When P63mc GaN(10-10) on P63/mmc MoTe2(0001) is calculated with r2SCAN+rVV10, the work of separation W_sep is 0.489 J/m^2, the minimum interfacial distance is 3.28 Å and the interfacial dipole is 0.257 eV.
We ran r2SCAN+rVV10 on Ti2GaC (0001) [P6_3/mmc] covered by ScS (100) [Fm-3m] and found that its work of separation W_sep is 2.59 J/m^2, its minimum interfacial distance is 2.54 Å and its contact potential is -2.05 eV.